r2SCAN run on TcAuZn2 (space group P4/mmm) finished: average volume per atom = 15 Å3/atom